DFT results

hexagonal Ru (ruthenium) (P63/mmc, no. 194), kink in the densely packed steps, which alternate between type A and type B, on the (0001) facet, non-reconstructed (-1 3 -2 18) vicinal slab, 6.7 Å kink separation, 8.4 Å terrace width, mean of step types A and B, mean for 6-coordinate ruthenium atoms counting bonds up to 3.15 Å / DFT-PBEsol / outward displacement from the bulk site (normal to the vicinal surface): -0.17 Å / mean change in its bond lengths from the bulk: -3.2 % / centre of its occupied d states (relative to the Fermi level): -2.44 eV